First-principles data

Crystal	System	Functional	Remark	Minimum Si–H bond length [Å]	Maximum Si–H bond length [Å]	Si–N bond length [Å]	Minimum Si–O bond distance to the substrate [Å]	Maximum bond length r_max(Si–O_surf) [Å]	Δz above the uppermost heavy atom of the adsorbate-free surface [Å]
surface-hydroxylated m-ZrO2(-111) (4.5 OH_br/nm²)	Si atom (bonded to 2 H and N, and to 2 O of the surface) of intact adsorbed SiH3(NiPr2), areal coverage of 0.75 per square nanometer	r2SCAN+rVV10	a bond of the surface opens	1.50	1.64	1.78	1.81	1.83	0.8